Simulation summary

| Formula | Symmetry | System | Functional | Result |
|---|---|---|---|---|
| As1 La2 O8 Ta1 | Cm | biaxial ε∥ = -1%, (001) plane | DFT-PBE | strain energy 0.849 meV per atom; ⟨σ∥⟩ (tension positive) -1.093 GPa |
| Se8 W3 Zr1 | Pmm2 | - | rev-vdW-DF2 | density of states within about 0.4 eV of the Fermi energy 0.322 states/eV per atom |
| Ge1 O3 Zr1 | Pm3̄m | under 6 GPa | DFT-PBEsol | unit cell dimension a 4.047 Å; ρ_calc 5.309 g/cm³; mean NN distance 2.191 Å; avg. NN distance at the Ge site (12 neighbors) 2.861 Å |
| B1 In1 N1 P1 | P3m1 | -2.4% biaxial strain in (0001), no Poisson relaxation | DFT-PBEsol | strain energy 17.20 meV per atom; ⟨σ∥⟩ (tension positive) -8.632 GPa |
| AlB2-type NbB2 | P6/mmm | - | RPBE | density of states within about 0.2 eV of the Fermi energy 0.352 states/eV per atom; average Fermi velocity 7.962 10⁵ m/s |
| NiAl4 | R-3m | - | DFT-PBE | volume per atom 14.9 Å³ per atom |
| Si4Ge3Sn | Pm | -1% biaxial strain in the (001) plane | GFN1-xTB (tight binding) | strain energy 2.113 meV per atom; ⟨σ∥⟩ (tension positive) -1.420 GPa |
| B1 Os2 Sb1 | P2₁ | - | DFT-PBE | density of states within about 0.2 eV of the Fermi energy 0.719 states/eV per atom |